Formula	System	Method	Remark	Ligand-uptake reaction energy [eV]
α-AlF₃(01-12) + 1 AlF₃	reaction AlBr* + F* + HBr(g) → AlBr2* + HF(g) at the added Al atom (originally bonded to 5 F), 1.92 nm² cell	HSE06-D3(BJ)//r2SCAN+rVV10	not checked against measurements; a state may be metastable	0.34
F-terminated m-HfO₂(-111) (18.3 F nm⁻²)	reaction Hf* + F* + HCOOH(g) → Hf(HCOO)* + HF(g) at a top Hf atom (originally bonded to already come out onto the surface, 6.3 Å from its site, and has 6 F), in a rebuilt form of the surface, 1.31 nm² cell	rev-vdW-DF2//r2SCAN+rVV10	not checked against measurements; the surface has many rebuilt forms, and lower ones may exist; the surface is metastable, as it has a lower form	0.07
clean a-Al₂O₃	reaction AlCl3(PMe3)* + PMe3(g) → AlCl3(PMe3)2* at a top Al atom (originally bonded to 3 O), 1.11 nm² cell	rev-vdW-DF2//r2SCAN+rVV10	not checked against measurements; a state may be metastable; one patch of a glass that a learned potential made	-0.06
amorphous-state HfF₄	reaction Hf(acac)2* + F* + Sn(acac)2(g) → Hf(acac)3* + SnF(acac)(g) at a top Hf atom (originally bonded to 6 F), 1.39 nm² cell	RPBE//r2SCAN+rVV10	not checked against measurements; a state may be metastable; crowded by its periodic images; includes a rearrangement of the surface; one site of one small amorphous model	0.94
fluorinated wurtzite ZnO (10-10) surface with an F coverage of 11.9 nm⁻²	reaction Zn(CH3)* + F* + CH4(g) → Zn(CH3)2* + HF(g) at a top Zn atom (originally bonded to 4 F and 1 O), 1.34 nm² cell	HSE06-D3(BJ)//r2SCAN+rVV10	not checked against measurements; a state may be metastable; the surface is metastable, as it has a lower form	1.66
surface-fluorinated β-Ga₂O₃(010), 11.6 F nm⁻²	reaction Ga* + F* + H2O(g) → Ga(OH)* + HF(g) at a top Ga atom (originally bonded to 3 F and 2 O), 1.37 nm² cell	HSE06-D3(BJ)//r2SCAN+rVV10	not checked against measurements; the surface is metastable, as it has a lower form	-0.14
(100) surface of HfF₄	reaction Hf(Me2amd)* + F* + H(Me2amd)(g) → Hf(Me2amd)2* + HF(g) (Me2amd = N,N'-dimethylacetamidinate) at a top Hf atom (originally bonded to 6 F), 1.52 nm² cell	ωB97M-V//r2SCAN+rVV10	not checked against measurements; a state may be metastable	0.13
SnF4(001)	reaction Sn* + pyridine(g) → Sn(py)* (py = pyridine) at a top Sn atom (originally bonded to 6 F), 1.65 nm² cell	HSE06-D3(BJ)//r2SCAN+rVV10	not checked against measurements	-1.67